Simulation summary

According to LDA, monoclinic BiSbSeTe₂ (space group P2/m) has an E_f of -0.2 eV/atom.
According to r2SCAN, monoclinic Cs₂Cd₂SSe₂ (space group C2/m) has an E_f of -1.1 eV/atom.
According to BEEF-vdW, monoclinic HfSe₂Br₂ (space group C2/m) has an E_f of -1.2 eV/atom.
According to SOGGA, monoclinic Ti₈Zn₃Pt (space group C2/m) has an E_f of -0.3 eV/atom.
At the PBEsol level, tetragonal HfNbCN (space group P4/mmm) shows an E_f of -1.3 eV/atom.
According to r2SCAN, monoclinic Ca₃In₆Bi₂Sb (space group C2/m) has an E_f of -0.5 eV/atom.
At the HSE06+D3(BJ) level, monoclinic BiSb₃Te₄Br₄ (space group Cm) shows an E_f of -0.5 eV/atom.
At the HSE06 level, tetragonal TaNi (space group P4/nmm) shows an E_f of -0.3 eV/atom.
According to rSCAN, orthorhombic W₂RuPt (space group Cmmm) has an E_f of -0.1 eV/atom.
According to rMS-RPBEl, tetragonal BaAgZnGa₂ (space group I-4m2) has an E_f of -0.3 eV/atom.
According to r2SCAN, tetragonal WRh₄Al₃ (space group P4/mmm) has an E_f of -0.9 eV/atom.
At the PET-OMat-S (machine-learned potential) level, orthorhombic Ca₂P (space group Pnnm) shows an E_f of -0.9 eV/atom.
At the GAM level, tetragonal YPt₂NiB (space group P4/mmm) shows an E_f of -0.5 eV/atom.
At the r2SCAN level, Mg2HgZn2Se5 (space group I-4m2) shows an E_f of -1.0 eV/atom.
According to BEEF-vdW, monoclinic NaCl₂ (space group C2/m) has an E_f of -1.3 eV/atom.
According to vdW-DF-C09, LuScSi2O7 (space group C2) (remark: doubtful: it includes the strain energy of another functional's geometry) has an E_f of -3.3 eV/atom.